{"formula": "(101) surface of α-cristobalite SiO2 with 4.9 Q³ silanols per nm²", "case": "reaction O-ZrCl3* + H → O-ZrCl2* + HCl (ligand's removal by a hydrogen atom; following O-H* + ZrCl4 → O-ZrCl3* + HCl; the grafted Zr is bonded to one O and one OH of the surface), 1.63 nm² supercell", "xc": "rev-vdW-DF2//r²SCAN+rVV10", "remark": "not checked against measurements; no other adsorption site was searched", "reactant adsorption energy (negative if bound) [eV]": -0.04}
{"formula": "clean Si(001) 2×1", "case": "reaction SiH3Cl(g) → SiH2Cl* + H* (dissociative adsorption) at neighbouring atoms of two dimers in one row (bare Si and bare Si), 2.36 nm² surface cell", "xc": "HSE06-D3(BJ)//r²SCAN+rVV10", "remark": "not checked against measurements", "adsorption energy before reaction (negative if bound) [eV]": -0.60}